Simulation summary

pristine TiN(100), reaction RuCpEt(CO)2 → Ru(C5H5)(CO)2* + Et* (RuCpEt(CO)2 = dicarbonyl(cyclopentadienyl)(ethyl)ruthenium) at a full inhibitor layer of acetic acid (bound by AcOH → C2H3O2* + ½ H2; 5.6 per nm²), less one molecule per cell,, 1.78 nm² cell, gas at 10 Pa by transition-state theory on rev-vdW-DF2//r2SCAN+rVV10 (remark: not checked against measurements; with estimated vibrations) => Arrhenius activation energy at 250 °C, relative to the adsorbed state 1.74 eV, base-10 logarithm of the unimolecular rate constant from the adsorbed state in s⁻¹ at 250 °C -3.1, base-10 logarithm of the reverse rate coefficient in s⁻¹ at 250 °C 7.1, log10 of the forward rate per site in s⁻¹ at 250 °C, ignoring the reverse reaction -7.9
methylated amorphous SiO₂ with 2.8 Si-CH₃/nm² and 1.4 OH/nm² (model of SiOCH), triisobutylaluminium adsorbed on a full inhibitor layer of (dimethylamino)trimethylsilane (bound by SiMe3(NMe2) + H* → SiC3H9* + C2H7N; 0.7 per nm²), 1.45 nm² cell by transition-state theory on HSE06-D3(BJ)//r2SCAN+rVV10 (remark: not checked against measurements; one patch of a glass that a learned potential made; the slab may have a lower form; with estimated vibrations) => Arrhenius activation energy of molecular desorption at 250 °C 0.87 eV, lg(k_des/s⁻¹), molecular desorption, T = 150 °C 9.1, lg(k_des/s⁻¹), molecular desorption, T = 250 °C 11.1, lg(k_des/s⁻¹), molecular desorption, T = 350 °C 12.4
a-HfO₂ with a surface OH coverage of 6.7 per nm², reaction HfCl4 → HfCl3* + Cl* at a full inhibitor layer of 1,2,4-triazole (bound by triazole + OH* → C2H2N3* + H2O; 4.2 per nm²), less one molecule per cell,, 1.19 nm² cell, gas at 10 Pa by transition-state theory on HSE06-D3(BJ)//r2SCAN+rVV10 (remark: not checked against measurements; an unconfirmed saddle; one patch of a glass that a learned potential made; the product can fall back, so it assumes a further step that takes 1 s; with estimated vibrations) => log10 of the net rate per site in s⁻¹ at 150 °C, for this reaction in the absence of competing ones -0.1, log10 of the net rate per site in s⁻¹ at 250 °C, for this reaction in the absence of competing ones 0.4, log10 of the net rate per site in s⁻¹ at 350 °C, for this reaction in the absence of competing ones -0.9
disordered RuO2 layer on Ru(0001), with 3.8 OH per nm² (a model of ruthenium's native oxide), reaction AlMe3 → AlMe2* + Me* (AlMe3 = trimethylaluminium), 1.57 nm² cell, gas at 10 Pa by transition-state theory on optB88-vdW//r2SCAN+rVV10 (remark: r2SCAN+rVV10 missed its lab check on sticking probabilities; a lower, reacted state exists; includes a change of the surface's moments; includes a rearrangement of the surface; its electronic state is in doubt; no saddle was found; one patch of a glass that a learned potential made; the product can fall back, so it assumes a further step that takes 1 s) => log10 of the net rate per site in s⁻¹ at 150 °C, for this reaction in the absence of competing ones 4.5, log10 of the net rate per site in s⁻¹ at 250 °C, for this reaction in the absence of competing ones 4.4, log10 of the net rate per site in s⁻¹ at 350 °C, for this reaction in the absence of competing ones 2.3, log10 of the net rate per site in s⁻¹ at 450 °C, for this reaction in the absence of competing ones -0.1